compound & space group & case & functional & remark & result \\
\hline
BiAlS3 & P3m1 & sheet, 3 layers & PBE+D3(BJ) & doubtful & work function 3.72 eV \\
RhCo & R-3m & (11-20) surface, 6.5 Å film & GGA-PBEsol & - & mean distance to the nearest neighbour 2.468 Å; distance between the film's outermost nuclei 5.112 Å; shortest distance between two atoms 2.376 Å \\
Cr2Te3 & R-3 & - & PET-OMat-S (machine-learned potential) & - & elastic constant C44 31.87 GPa \\
BiSeCl & No. 62 & (001) slab, 7.8 Å thick layer & HSE06@PBE & - & calculated band gap 2.48 eV \\
Ba2CdAs2 & Cmc21 & (100) surface, 9.1 Å film & GGA-PBEsol & - & calculated band gap 0.54 eV \\
Hf5NbCN5 & No. 156 & Zr at the Hf position (site 4 of 5), substituted fraction x = 1/15 & GGA-PBE & - & substitution energy 0.01 eV \\
YGaAl2N4 & No. 12 & (010) slab, 6.1 Å thick layer & HSE & - & electron affinity 2.31 eV \\
VTeSe & P3m1 & sheet, 3 layers & PBE+D3(BJ) & - & net moment 0.26 μB/atom \\
Mg2CdZnO4 & No. 8 & neutral antisite Cd on the Zn sublattice (site 2 of 2), 32-atom supercell, elemental reference states & GGA-PBE & - & defect formation energy 0.76 eV \\
C54 TiGe2 & No. 70 & (001) slab, 6.5 Å thick layer & r²SCAN & - & mean distance to the nearest neighbour 2.648 Å; distance between the film's outermost nuclei 4.587 Å; shortest distance between two atoms 2.578 Å \\
In3AlO6 & No. 146 & - & SevenNet-0 (machine-learned potential) & - & elastic constant C44 59.82 GPa; highest zone-centre vibration of the computed cell 597.0 cm⁻¹; Poisson's ratio (Hill average) 0.323; longitudinal speed of sound in a polycrystal 6.167 km/s; transverse speed of sound in a polycrystal 3.151 km/s; elastic Debye temperature 459.0 K \\
YSc4N5 & No. 12 & (100) slab, 18.8 Å thick layer & GGA-PBE & - & ionization energy 3.81 eV \\